Simulation summary

With transition-state theory on rev-vdW-DF2//r²SCAN+rVV10, we obtain for the reaction O-[C5H13O2Si]* + HfCl4 → O-HfCl3* + [C5H13O2Si]Cl at a full inhibitor layer of trimethoxy(propyl)silane (bound by Si(nPr)(OMe)3 + H* → SiC5H13O2* + CH4O; 2.8 per nm²) on a-SiO2 slab with 4.1 surface OH per nm² (1.45 nm² cell, gas at 10 Pa) (remark: not checked against measurements; one patch of a glass that a learned potential made; the slab has a lower form; with estimated vibrations) a log10 of the net rate per site in s⁻¹, ignoring competing reactions (150 °C) of -26.1, a log10 of the net rate per site in s⁻¹, ignoring competing reactions (250 °C) of -21.5 and a log10 of the net rate per site in s⁻¹, ignoring competing reactions (350 °C) of -18.4.
With optB88-vdW//rev-vdW-DF2, we obtain for the reaction CH3* → CH2* + H* on Ru/Si-terminated CsCl-type RuSi(110) (remark: the same calculation in rev-vdW-DF2 missed its lab check) an activation barrier from the adsorbed reactant of 0.82 eV.
Calculations on gaseous Rh(dmae)2⁻ (anion of: bis(2-dimethylaminoethoxo)rhodium) with ωB97M-V//ωB97X-D3(BJ) yield a ground-state spin multiplicity of 1.
Calculations on an isolated pair of neutral P and Ir atoms (lowest electronic state found, positive if the Ir end is positive) with scalar-relativistic r²SCAN yield a dipole moment (1.2 Å apart) of -1.80 D, a dipole moment (1.3 Å apart) of -1.07 D, a dipole moment (1.4 Å apart) of -0.66 D, a dipole moment (1.5 Å apart) of -0.42 D, a dipole moment (1.6 Å apart) of -0.27 D and a dipole moment (1.8 Å apart) of -0.07 D.
With B2GP-PLYP-D3(BJ)//ωB97X-D3(BJ), we obtain for the gas-phase dissociative ionization e⁻ + ZrF4(NMe3) → ZrF3(NMe3)⁺ + F + 2 e⁻ (remark: not checked against measurements) a thermochemical threshold energy at 0 K of 12.26 eV.
Calculations on N2 on mono-H-terminated Si(100)-(2×1), both dimer atoms carrying one H each (coverage 0.85 per nm², intact) with ωB97M-V//r²SCAN+rVV10 (remark: not checked against measurements) yield an adsorption energy (negative if bound) of -0.13 eV.
With CCSD(T)//PBE0-D3(BJ), we obtain for the gas-phase reaction BaEt2 → BaHEt + C2H4 (remark: not checked against measurements; the saddle lies below the separated products) an activation enthalpy at 298 K (one step) of 77.5 kJ/mol.
Calculations on gallium substituting for beryllium in wurtzite beryllium oxide (in the growth that favours it most, with chemical potentials relative to the elements of -0.17 eV for Ga and -2.59 eV for Be) with r²SCAN with HSE06 band edges (remark: not checked against measurements) yield a formation energy with Fermi level at valence band top (charge +1) of -2.79 eV, a formation energy with Fermi level at valence band top (charge 0) of 4.41 eV, a formation energy with Fermi level at valence band top (charge -1) of 11.37 eV, a formation energy with Fermi level at valence band top (charge -2) of 20.47 eV and a formation energy with Fermi level in mid gap of 2.00 eV.
Calculations on t-Hf0.5Zr0.5O2 (space group P42/nmc) with 6.25% Si on cation sites and 3.12% uncompensated V_O per O site (stress-free, one quasi-random Hf15Zr15Si2O62 cell) with DFT-LDA (remark: not checked against measurements; the tetragonal cell is distorted, and is tetragonal only on average) yield a calculated band gap (counting any defect levels) of 0.87 eV.
Calculations on the gas-phase dissociative electron attachment e⁻ + SnMe2Et → SnMeEt + CH3⁻ with r²SCAN-D4//ωB97X-D3(BJ) (remark: not checked against measurements) yield a thermochemical threshold energy at 0 K of 1.75 eV.
Calculations on wz-AlN:B,Y with 16.7% B and 16.7% Y as percentages of all cation sites (stress-free, one quasi-random Al32B8Y8N48 cell) with DFT-LDA yield a longitudinal sound speed along c at open circuit of 9.16 km/s.
With HSE06-D3//r²SCAN+rVV10, we obtain for Cl2/GaN(10-10), clean surface (coverage 1.01 per nm², intact) (remark: not checked against measurements; at best metastable, as a reacted form is lower in r2SCAN+rVV10) an adsorption energy (negative if bound) of -0.76 eV.
Calculations on a free-standing (001) film of 6 cation layers cut from polar orthorhombic (Pca21) HfO2 (polar axis c, 1×2 cell, with 3 × (F⁻ added on the positive face and O replaced by F on the negative face) per 52 Å² cell) with r²SCAN on r²SCAN+rVV10 geometries (remark: not checked against measurements; includes the effect of the field from its faces' net charge; it may have no barrier to the lower form; only metastable) yield an excess energy per surface area (mean of both faces, relative to the crystal and free HF and H2O at 0 K) of 0.538 J/m² and an energy relative to the bulk monoclinic (P21/c) phase and free HF and H2O at 0 K of 208.2 meV per cation.
With r²SCAN, we obtain for a Zn atom (bonded to 4 O; 3.70 Å from the defect) at an O vacancy (charge +2; the missing O was bonded to 2 In and 1 Zn; nearest metals Zn at 2.8 Å, In at 2.9 Å, Zn at 3.2 Å, In at 3.3 Å and Ga at 3.6 Å) in low-density amorphous InGaZnO4 (5.53 g/cm³) (remark: such values missed their lab check; a learned potential made the glass) a quadrupole coupling C_Q of ⁶⁷Zn of 11.4 MHz and a field-gradient asymmetry η of 0.72.
With rev-vdW-DF2, we obtain for the decomposition of surface-bound Ni(CO)2 to surface-bound Ni(CO) and CO on silicon-terminated NiSi2(111) (remark: this method puts whole depositions too far uphill) a reaction energy (each species adsorbed separately) of 0.45 eV.
With ωB97X-D3(BJ), we obtain for gaseous SiH3F⁺ (doublet, in loosely held pieces, cation of: fluorosilane) a shortest Si-H distance of 1.489 Å and a Si-F distance of 1.554 Å.
Calculations on an isolated neutral He–Tc atom pair (lowest electronic state found, relative to the separate atoms) with scalar-relativistic LDA (remark: not checked against measurements) yield an interaction energy (0.3 Å apart) of 774.1 eV, an interaction energy (0.35 Å apart) of 547.4 eV, an interaction energy (0.4 Å apart) of 391.8 eV, an interaction energy (0.45 Å apart) of 283.6 eV, an interaction energy (0.5 Å apart) of 207.9 eV and an interaction energy (0.6 Å apart) of 116.3 eV.
Calculations on antisite disorder in WSi2 [I4/mmm] (long-range order parameter 0.90, where 1 is ordered and 0 random) with GGA-PBEsol yield a density of states at the Fermi level of 0.23 states/(eV atom) and an energy above the perfect crystal of 0.151 eV/atom.
Calculations on a C atom (bonded to H, 2 C and Co, and to 2 Mo of the surface) of intact adsorbed CoCp2 on bare Mo(110) (coverage 0.89 per nm²) with PBEsol ΔSCF on r²SCAN+rVV10 geometries (remark: its lab check passed, but had no case like this; partly dissociated, with a bond stretched by over 18%) yield a core-level C 1s binding energy (from the Fermi level, calibrated to one measured line) of 284.99 eV.
Calculations on an O atom (bonded to 1 Ga and 3 Zn; 2.92 Å from the defect) at an O vacancy (charge 0; the missing O was bonded to 4 Zn; nearest metals Zn at 1.5 Å, Zn at 1.5 Å, Zn at 1.8 Å, Ga at 2.9 Å and Zn at 3.0 Å) in non-crystalline Ga-Zn oxide of metal composition Ga:Zn = 1:2 with r²SCAN (remark: such values missed their lab check; a learned potential made the glass) yield a quadrupole coupling C_Q of ¹⁷O of 2.66 MHz and a field-gradient asymmetry η of 0.39.
Calculations on antimony substituting for aluminum in zinc-blende aluminum arsenide [F-43m] (charge +2, no free-carrier scattering, 1e20 defects/cm³) with r²SCAN + T-matrix and Boltzmann transport (remark: this method missed its lab check on dopants that give free carriers; the defect's scattering is probably a little low) yield a lattice thermal conductivity at 300 K (with only the defect's force-constant change) of 62.6 W/(m K).
Calculations on the vapor-phase abstraction reaction of GeCl2 with hydrogen atoms producing GeCl and HCl with CCSD(T)//ωB97X-D3(BJ) (remark: the same calculation in ωB97M-V missed its lab check on activation energies; its basis overbinds saddles with such heavy atoms, so the barrier is probably too low) yield an activation enthalpy at 298 K (from separated reactants, doublet path) of -8.8 kJ/mol.
With r²SCAN+rVV10//rev-vdW-DF2, we obtain for SiH3OCH3 adsorbed on the Si-terminated NbSi2(10-12) surface (remark: the same calculation in rev-vdW-DF2 missed its lab check on binding energies; some starts fell apart, so it may be short-lived) a harmonic free energy of adsorption at 10 Pa (200 °C) of 0.09 eV, a harmonic free energy of adsorption at 10 Pa (300 °C) of 0.38 eV and a harmonic free energy of adsorption at 10 Pa (400 °C) of 0.66 eV.
Calculations on a vacancy–carbon defect pair (V_O–C_O) in periclase (magnesium oxide) (in the lowest form on its migration path) with HSE (remark: not checked against measurements) yield a relaxation volume (charge 0) of 9.8 Å³.